DFT results

| crystal | space group | case | functional | remark | surface formation energy [J/m^2] | measured |
|---|---|---|---|---|---|---|
| rock-salt CdO(1 1 0) surface | - | 8.3 Å thick | MACE-MPA-0 (machine-learned potential) | - | 1.11 | CdO (Fm-3m): mean surface energy 0.5 J/m² (rough surface enthalpy from heat of dissolution of powder, heat of solution calorimetry) |
| GeSiO4(1 0 0) surface | P21 | 4.4 Å thick | PBE | - | 0.45 | - |
| RhCo2(0 1 0) surface | Immm | 7.2 Å thick | PBE | - | 2.29 | - |
| CaBi2 | Cmcm | (001) surface, 9.0 Å film | rSCAN | doubtful: it includes the strain energy of another functional's geometry | 0.46 | - |
| PbTe(0 1 0) surface | P63/mmc | 7.7 Å thick | r2SCAN | - | 0.26 | - |
| PtNiCu2(0 1 0) surface | Cm | 4.0 Å thick | PET-OMat-S (machine-learned potential) | - | 1.91 | - |
| α-cristobalite SiO2(1 0 0) surface | P41212 | 5.0 Å thick | LDA | doubtful: it includes the strain energy of another functional's geometry | 0.80 | SiO2 (phase not stated): mean surface energy 0.287 J/m² |
| Mg3H2Cl4 | I4/mmm | (100) surface, 7.3 Å film | MACE-MPA-0 (machine-learned potential) | - | 0.04 | - |
| TaWN2(1 0 0) surface | Imm2 | 8.8 Å thick | PET-OMat-S (machine-learned potential) | - | 2.15 | - |
| PdAu(1 1 0) surface | Pm-3m | 9.1 Å thick | MACE-MPA-0 (machine-learned potential) | - | 1.08 | - |
| Al2AsSb(11-20) surface | R3m | 10.5 Å thick | PET-OMat-S (machine-learned potential) | - | 0.55 | - |
| rhombohedral CsGeCl3(11-20) surface | - | 11.6 Å thick | r2SCAN | - | 0.08 | - |
| Hf2GeSi3(1 0 0) surface | C2 | 6.6 Å thick | PET-OMat-S (machine-learned potential) | - | 1.61 | - |
| bcc Fe(1 1 0) surface | Im-3m | 10.0 Å thick | MACE-MPA-0 (machine-learned potential) | - | 2.34 | Fe (Im-3m): mean surface energy 1.95 J/m² |
| Zn3S2Se(1 0 0) surface | Imm2 | 9.6 Å thick | Stillinger-Weber (force field) | - | 1.08 | - |
| HfTiO4(0 0 1) surface | P2/c | 10.3 Å thick | MACE-MPA-0+D3(BJ) (machine-learned potential) | - | 1.32 | - |